Crystal & Symmetry & System & Method & Result & experiment \\
\hline
HfZr4Ag & P4/mmm & neutral Zr vacancy (next to 4 Ag and 8 Zr), 24-atom cell & TM & DOS within ~0.4 eV of E$_F$ 1.194 states/eV per atom & - \\
ZrAuGa2 & P4/mmm & Al substituting for Ga, 1 in 16 & DFT (r2SCAN) & DOS within ~0.4 eV of E$_F$ 0.364 states/eV per atom & - \\
rhombohedral intermetallic Pd$_5$Sn & R32 & Li$_{Pd}$ (next to 10 Pd and 2 Sn), 1 in 20 & DFT (r2SCAN) & DOS within ~0.4 eV of E$_F$ 0.621 states/eV per atom & - \\
tetragonal intermetallic TaRuPd$_2$ & P4/mmm & Zr$_{Ta}$, 1 in 8 & DFT (PBEsol) & DOS within ~0.4 eV of E$_F$ 0.688 states/eV per atom & - \\
Pt2Cu2Al & R-3m & Au substituting for Pt, 1 in 14 & N12 & DOS within ~0.4 eV of E$_F$ 0.546 states/eV per atom & - \\
orthorhombic intermetallic La$_2$Pd$_3$TiSn$_4$ & C222 & Bi$_{Sn}$ (site 2 of 3), 1 in 12 & r2SCAN+SOC & DOS within ~0.4 eV of E$_F$ 0.510 states/eV per atom & - \\
rhombohedral Al$_2$Hf$_2$Si$_2$C$_5$ & R3m & - & HISS & DOS within ~0.4 eV of E$_F$ 0.107 states/eV per atom & - \\
tetragonal intermetallic Ti$_4$AuZn & P4/mmm & - & HISS & DOS within ~0.4 eV of E$_F$ 0.424 states/eV per atom & - \\
tetragonal intermetallic CaAl$_4$ & I4/mmm & Sc$_{Ca}$, 1 in 9 & BEEF-vdW & DOS within ~0.4 eV of E$_F$ 0.408 states/eV per atom & - \\
tetragonal Cu$_3$AsS$_4$ & I-42m & - & TM & DOS within ~0.4 eV of E$_F$ 0.204 states/eV per atom & - \\
trigonal Al$_2$InP$_2$Sb & P3m1 & Si$_{P}$ (next to 3 Al and 1 In), 12.5% Si & r2SCAN-L & DOS within ~0.4 eV of E$_F$ 0.093 states/eV per atom & - \\
La6As3Bi2Sb & C2/m & - & DFT (PBEsol) & DOS within ~0.4 eV of E$_F$ 0.192 states/eV per atom; enthalpy of mixing ΔH$_{mix}$ from the P4/mmm end members La$_2$AsBi and La$_2$AsSb -0.110 meV/atom & - \\
rhombohedral intermetallic Sc$_4$IrCu$_2$Al & R-3m & - & HISS & DOS within ~0.4 eV of E$_F$ 0.452 states/eV per atom & - \\
monoclinic scandium telluride Sc$_2$Te & C2/m & - & hybrid DFT (HSE06) & DOS within ~0.4 eV of E$_F$ 0.581 states/eV per atom & - \\
rhombohedral intermetallic Ca$_2$Pd$_3$Sn$_2$ & R3m & - & HSE12 & DOS within ~0.4 eV of E$_F$ 0.399 states/eV per atom & - \\
monoclinic intermetallic Ca$_3$Cu$_7$Ga$_2$ & C2/m & Si$_{Ga}$, 1 in 6 & hybrid DFT (HSE06) & DOS within ~0.4 eV of E$_F$ 0.383 states/eV per atom & - \\
hexagonal cerium rhodium boride CeRh$_3$B$_2$ & P6/mmm & - & DFT (PBEsol) & DOS within ~0.4 eV of E$_F$ 1.086 states/eV per atom; spin polarization around the Fermi energy 35.96 %; largest local magnetic moment (spin contribution) 0.519 μ_B & ordered moment 0.56 μB (for Ce, polarized neutron diffraction) \\
trigonal niobium hemicarbide (Nb$_2$C) & P-3m1 & Zr$_{Nb}$, 1 in 18 & hybrid DFT (HSE06) & DOS within ~0.4 eV of E$_F$ 0.316 states/eV per atom & - \\
SrFe2PAs & I4mm & neutral Fe vacancy, 25-atom cell & DFT (PBEsol) & DOS within ~0.4 eV of E$_F$ 0.702 states/eV per atom & - \\
triclinic Ta$_9$As$_2$Te$_{16}$ & P1 & close pair & HISS & DOS within ~0.4 eV of E$_F$ 0.296 states/eV per atom & - \\
tetragonal lanthanum gold aluminum germanide La$_2$Au$_3$Al$_4$Ge & P-4m2 & neutral V$_{Al}$ (site 2 of 3), 30-atom cell & hybrid DFT (HSE06) & DOS within ~0.4 eV of E$_F$ 0.373 states/eV per atom & - \\
hexagonal intermetallic Hf$_2$IrAl$_3$ & P6$_3$/mmc & - & hybrid DFT (HSE06) & DOS within ~0.4 eV of E$_F$ 0.603 states/eV per atom & - \\
CoNi5Ga2 & I4/mmm & - & DFT (PBEsol) & DOS within ~0.4 eV of E$_F$ 1.082 states/eV per atom; spin polarization around the Fermi energy -46.03 %; Hill shear modulus 81.82 GPa; polycrystalline Young's modulus (Hill) 216.8 GPa; largest local magnetic moment (spin contribution) 1.245 μ_B; MAE per atom (> 0 for easy axis) 0.085 meV/atom & - \\
triclinic silver(II) hexafluoroantimonate (AgSb$_2$F$_{12}$) & P-1 & - & rVV10 & DOS within ~0.4 eV of E$_F$ 0.263 states/eV per atom & - \\